Computed values

r²SCAN run on Ga-Zn-O in the amorphous phase (Ga:Zn at. ratio 1:5), Zn atom (bonded to 4 O; 3.96 Å from the defect) at an O vacancy holding two H (charge 0; as two H on metals; the missing O was bonded to 4 Zn; nearest metals Zn at 1.6 Å, Zn at 2.1 Å, Zn at 2.1 Å, Zn at 2.7 Å and Zn at 3.5 Å) (remark: not checked against measurements; a learned potential made the glass; includes a lasting rearrangement of the glass; with the core hole its sign may differ) finished: initial-state zinc 1s core-electron binding energy minus its mean value in the film without defects = 0.26 eV, Zn 1s BE shift (initial state only, same atom, defective minus pristine) = -0.19 eV